## Y2Sc3In2N7 (No. 160), -4.5% (0001) biaxial strain
r²SCAN+D3(BJ) results
calculated smallest direct gap: 1.177 eV

## Au4Se4IBr3 (No. 1)
r²SCAN results
calculated smallest direct gap: 0.779 eV

## lanthanum dititanate (No. 12)
r²SCAN+D3(BJ)-ATM results
calculated smallest direct gap: 4.591 eV
measured: La2Ti2O7 (P21): optical gap 4.0 eV

## α-tungsten trioxide (No. 130), +1.5% uniaxial strain parallel to [110]
AM05 results
calculated smallest direct gap: 0.574 eV
measured: unstrained WO3 (P21/c): smallest direct gap 3.5 eV (direct optical gap, photoelectrochemical)

## Ag4OSe (P4mm)
HSE06 results
calculated smallest direct gap: 2.441 eV
hole mass (harmonic mean over directions): 0.545 m_e

## GaB2N2P (No. 119), under 6 GPa
M08-HX results
calculated smallest direct gap: 4.632 eV

## Ti2GeO6 (P-31m), on the lattice of Ti2SnO6
HSE06 results
calculated smallest direct gap: 3.210 eV

## BeZnSe2 (No. 115), -1% uniaxial strain parallel to [001]
WC results
calculated smallest direct gap: 2.275 eV